Simulation summary

formula & system & theory & remark & result \\
\hline
wurtzite AlN alloyed with Sc at 16.7% of cation sites, where Sc-containing and Sc-free basal cation planes alternate & stress-free, Al40Sc8N48 cell, lowest unconstrained path found for polarization reversal in 48 formula units & LDA & not checked against measurements & ferroelectric switching barrier 82.0 meV per formula unit \\
polar orthorhombic ZrO$_{2}$ whose cation sites are 6.25% Y and 3.12% Si, with 1.56% of the O sites vacant to compensate & stress-free, one quasi-random Zr29Y2SiO63 cell, uniform polarization reversal with oxygen crossing the cation planes, through Pbcm & PBEsol & not checked against measurements & ferroelectric switching barrier 123.2 meV per formula unit; ΔE(reversed − initial), same dopant site occupancy 8.5 meV per formula unit; spontaneous polarisation along c, taken as half the switched charge 70.9 μC/cm² \\
polar orthorhombic (Pca21) HfO2 with Si on 6.25% of the cation sites & (001) film at +1% biaxial strain, one quasi-random Hf30Si2O64 cell, uniform polarization reversal with oxygen crossing the cation planes, through Pbcm & PBEsol & not checked against measurements; the polar phase is strongly distorted & ferroelectric switching barrier 205.3 meV per formula unit; ΔE(reversed − initial), same dopant site occupancy -0.9 meV per formula unit; spontaneous polarisation along c, taken as half the switched charge 83.5 μC/cm² \\
polar orthorhombic ZrO$_{2}$ whose cation sites are 3.12% Ga and 3.12% Sc, with 1.56% of the O sites vacant to compensate & stress-free, one quasi-random Zr30GaScO63 cell, uniform polarization reversal with the polar and spacer layers swapping roles & LDA & not checked against measurements & ferroelectric switching barrier 35.9 meV per formula unit; ΔE(reversed − initial), same dopant site occupancy 22.5 meV per formula unit; spontaneous polarisation along c, taken as half the switched charge 50.1 μC/cm² \\
Al$_{0.83}$Sc$_{0.17}$N (wurtzite), In content 4.17% of cation sites & stress-free, one quasi-random Al38Sc8In2N48 cell, uniform polarization reversal through the layered hexagonal structure & LDA & not checked against measurements & ferroelectric switching barrier 138.1 meV per formula unit; ΔE(reversed − initial), same dopant site occupancy 0.7 meV per formula unit; spontaneous polarisation along c, taken as half the switched charge 124.5 μC/cm² \\
polar orthorhombic (Pca21) HfO2 with Ti on 18.8% of the cation sites & stress-free, one quasi-random Hf26Ti6O64 cell, uniform polarization reversal through the tetragonal structure & HSE06 on r²SCAN+rVV10 geometries & not checked against measurements; the tetragonal structure is distorted & ferroelectric switching barrier 48.3 meV per formula unit \\
Al$_{0.67}$Sc$_{0.33}$N (wurtzite), La content 8.33% of cation sites & (0001) film at -3% biaxial strain, one quasi-random Al28Sc16La4N48 cell, uniform polarization reversal through the layered hexagonal structure & LDA & not checked against measurements & ferroelectric switching barrier 445.6 meV per formula unit; ΔE(reversed − initial), same dopant site occupancy 13.2 meV per formula unit; spontaneous polarisation along c, taken as half the switched charge 122.4 μC/cm² \\
Lu,Nb-codoped polar orthorhombic HfO$_{2}$ (Pca2₁) with 3.12% Lu and 3.12% Nb on the cation sites & stress-free, one quasi-random Hf30LuNbO64 cell, uniform polarization reversal with oxygen crossing the cation planes, through Pbcm & r²SCAN & not checked against measurements & ferroelectric switching barrier 177.5 meV per formula unit; ΔE(reversed − initial), same dopant site occupancy 0.4 meV per formula unit; spontaneous polarisation along c, taken as half the switched charge 69.3 μC/cm² \\